Calculated properties

Q: What does PBEsol give for Ti3Sn [Cmcm]?
A: The density of states within about 0.2 eV of the Fermi level is 0.954 states/eV per atom.

Task: estimate the BLYP result for a (100) slab of YPdBi₂ [P4/nmm] (t_film = 4.6 Å) (remark: doubtful).
Answer: density of states within about 0.2 eV of the Fermi level 0.612 states/eV per atom

Q: What does r2SCAN+rVV10 give for MoRh₂Zn [P4/mmm]?
A: The density of states within about 0.2 eV of the Fermi level is 0.576 states/eV per atom and the mean Fermi velocity is 5.615 10⁵ m/s.

Q: What does HSE12s give for a (010) slab of NiPS [P2₁/c] (t_film = 8.2 Å)?
A: The density of states within about 0.2 eV of the Fermi level is 0.174 states/eV per atom.

Task: estimate the PBEsol result for the (100) surface of LaAg2Si2 [I4/mmm] (6.4 Å film) (remark: doubtful).
Answer: density of states within about 0.2 eV of the Fermi level 0.505 states/eV per atom

Task: estimate the HSEsol result for a (110) film of MoIr (about 10 Å thick ({100} on the underlying cubic axes), with Co for the outermost Ir).
Answer: density of states within about 0.2 eV of the Fermi level 0.562 states/eV per atom and spin polarisation near the Fermi level -13.19 %

Task: estimate the LDA result for a (11-20) slab of Ti₃VAl₂N₂ [P3m1] (t_film = 7.3 Å).
Answer: density of states within about 0.2 eV of the Fermi level 0.654 states/eV per atom

Task: estimate the HISS result for a (010) slab of Mg₅Rh₆Sn [Cmmm] (t_film = 19.7 Å) (remark: doubtful).
Answer: density of states within about 0.2 eV of the Fermi level 0.348 states/eV per atom

Q: What does r2SCAN give for a (11-20) slab of AuCuSnBi [P3m1] (t_film = 6.5 Å)?
A: The density of states within about 0.2 eV of the Fermi level is 0.500 states/eV per atom.

Task: estimate the LDA result for a (100) slab of CeAgAs₂ [P4/nmm] (t_film = 6.1 Å).
Answer: density of states within about 0.2 eV of the Fermi level 1.896 states/eV per atom, spin polarisation near the Fermi level 58.02 % and largest spin moment on one atom 0.592 μB

Q: What does PBEsol give for a (100) slab of TaCo₄Ga₃ [I4/mmm] (t_film = 4.1 Å)?
A: The density of states within about 0.2 eV of the Fermi level is 0.981 states/eV per atom and the largest spin moment on one atom is 0.000 μB.

Q: What does LDA give for the (001) surface of Sr2PdIn2 [C2/m] (11.0 Å film) (remark: doubtful)?
A: The density of states within about 0.2 eV of the Fermi level is 0.716 states/eV per atom.

Q: What does HSE06 give for a (11-20) slab of Au₂Sn₃ [R-3c] (t_film = 10.9 Å)?
A: The density of states within about 0.2 eV of the Fermi level is 0.399 states/eV per atom.

Q: What does HSE06 give for the (100) surface of Ta10W [C2/m] (11.7 Å film)?
A: The density of states within about 0.2 eV of the Fermi level is 0.808 states/eV per atom.

Q: What does EV93 give for CaYZn₄ [Immm]?
A: The density of states within about 0.2 eV of the Fermi level is 0.583 states/eV per atom.

Task: estimate the AM05 result for a (110) surface slab of ScAuAg (~7 Å thick, outermost Ag replaced by Pd) (remark: doubtful).
Answer: density of states within about 0.2 eV of the Fermi level 0.567 states/eV per atom